First-principles data

Crystal	System	Functional	Remark	Highest occupied state of the slab's upper half relative to the vacuum level [eV]	Lowest empty level of the top half of the slab, measured from vacuum [eV]
Si(100)-(2×1):H (one H on each dimer atom) with 0.8 H per nm² replaced by F	1.18 nm² surface cell	HSE06//r²SCAN+rVV10	r2SCAN+rVV10 missed its lab check on level shifts	-5.65	-3.81
Si0.5Ge0.5(100)-(2×1), with one Cl on each dimer atom, after adsorbing 1.6 O per nm²	1.23 nm² cell	HSE06//r²SCAN+rVV10	a rebuilt layer, which a real surface needn't reach; one random arrangement of the alloy; r2SCAN+rVV10 missed its lab check on level shifts	-6.65	-4.78
a rearranged form of bare β-Ga2O3(010), after adsorbing 7.3 HCl per nm²	1.37 nm² cell	r²SCAN+rVV10	a rebuilt layer, which a real surface needn't reach	-8.25	-4.24
rearranged hydroxylated (OH-terminated) hexagonal La$_2$O$_3$(0001) surface at an adsorbed HF coverage of 6.7 nm⁻²	1.20 nm² surface cell	HSE06//r²SCAN+rVV10	a rebuilt layer, which a real surface needn't reach	-6.44	-1.14